rev-vdW-DF2 gives HiPr-amd adsorbed on Cu(111) (HiPr-amd: N,N'-diisopropylacetamidine) a minimum adsorbate–surface N–Cu distance of 2.08 Å, a maximum C-C bond length within the adsorbate of 1.53 Å and a longest C-N bond length in the adsorbate of 1.48 Å.
r2SCAN+rVV10 predicts that N2O adsorbed on bare Cu2O(111) (coverage 0.81 per nm², intact) (remark: distant slab atoms move, so it may depend on the cell's size; the surface is metastable, as it has a lower form) has a shortest N-Cu bond length between adsorbate and surface of 1.83 Å, a largest-magnitude change in N-O bond length on adsorption (signed) of -0.006 Å and a largest Δr(N–N) upon adsorption of 0.003 Å.